When one N2 molecule in vitreous Al2SiO5 (at the bottleneck of one simulation cell, within a ring of 4 Al, 2 Si and 6 O, centered 1.57 Å from the nearest atom of the unperturbed glass, shortest contact N···O 2.40 Å) is calculated with transition-state theory on r²SCAN+rVV10 (remark: not checked against measurements; a learned potential made the glass; bonds of the glass change; a lower path may be missing; uncertain by an order of magnitude or more; a real film may be far more permeable), the log10(P in mol/m/s/Pa) for the given cell, dilute-gas regime, 25 °C is -68.7, the log10(P in mol/m/s/Pa) for the given cell, dilute-gas regime, 200 °C is -49.1, the log10(P in mol/m/s/Pa) for the given cell, dilute-gas regime, 400 °C is -39.1 and the log10(P in mol/m/s/Pa) for the given cell, dilute-gas regime, 900 °C is -28.8.
We ran transition-state theory on r²SCAN+rVV10 on one H2O molecule in hydrogenated amorphous silicon carbonitride (a-SiCN:H, 39 at.% H, Si36N22C28H54 cell) (one amorphous cell, at the diffusion path's bottleneck, nearest atom 2.03 Å from its center in the gas-free matrix, minimum penetrant–matrix distance H–H 1.46 Å) (remark: not checked against measurements; the glass is a bond-switching model; for the intact gas, which may also react with the glass; uncertain by an order of magnitude or more; a real film may be far more permeable) and found that its log10(P in mol/m/s/Pa) for the given cell, dilute-gas regime, 200 °C is -13.4 and its log10(P in mol/m/s/Pa) for the given cell, dilute-gas regime, 400 °C is -13.8.
We ran transition-state theory on r²SCAN+rVV10 on one N2 molecule in porous methylated silica glass (SiCOH) containing two CH3 groups per three Si (modeled by Si27C18O45H54) (bottleneck geometry for a single cell: centre to nearest atom of the empty glass 2.98 Å, shortest guest–glass separation N···H 2.96 Å) (remark: not checked against measurements; the glass is a bond-switching model; may be far too high, as there is hardly a barrier; what the saddle joins is unconfirmed; a lower path may be missing; the top is approximate, as no saddle converged; uncertain by an order of magnitude or more; a real film may be far more permeable) and found that its log10(P in mol/m/s/Pa) for the given cell, dilute-gas regime, 25 °C is -11.4, its log10(P in mol/m/s/Pa) for the given cell, dilute-gas regime, 200 °C is -11.7 and its log10(P in mol/m/s/Pa) for the given cell, dilute-gas regime, 400 °C is -11.9.
When one HCl molecule in FSG (SiOF) with 7 at.% F (modeled as Si36F8O68) (bottleneck geometry for a single cell: centre to nearest atom of the empty glass 2.53 Å, shortest guest–glass separation H···F 1.75 Å) is calculated with transition-state theory on r²SCAN+rVV10 (remark: not checked against measurements; the glass is a bond-switching model; may hold only below about 10^5 Pa; uncertain by an order of magnitude or more; a real film may be far more permeable), the log10(P in mol/m/s/Pa) for the given cell, dilute-gas regime, 25 °C is -20.0.